First-principles data

We ran HSE06 on r²SCAN geometries on an H atom (neighbours Zn at 1.71 Å (which has 4 O), In at 2.21 Å (5 O); nearest O at 2.57 and 2.63 Å) with the most spin in its sphere at interstitial H (charge 0; as H on metal; nearest metals Zn at 1.7 Å, In at 2.2 Å, Ga at 2.7 Å, Ga at 3.1 Å and Ga at 3.2 Å) in amorphous InGaZnO₄ (a-InGaZnO₄) (remark: a learned potential made the glass; the structure isn't a minimum in HSE06; this form is never the stable one in HSE06) and found that its site-projected s spin magnetisation (PAW sphere) is 0.215 electrons.